Simulation summary

Crystal	Space group	Method	Mean atomic volume [Å3/atom]
F6 Sr1 Th1	R-3	PET-MAD-S 1.6 (machine-learned potential)	24.8